DFT results

With HSE06 on r²SCAN geometries, we obtain for an O atom (bonded to 1 In, 1 Ga and 2 Zn; 2.82 Å from the defect) at an O vacancy (charge 0; the missing O was bonded to 2 In and 2 Zn; nearest metals Zn at 1.5 Å, Zn at 1.9 Å, In at 1.9 Å, In at 2.4 Å and Ga at 3.5 Å) in amorphous InGaZnO₄ cooled from the melt at 270 K/ps (remark: such values missed their lab check; a learned potential made the glass) a ¹⁷O C_Q of 3.49 MHz.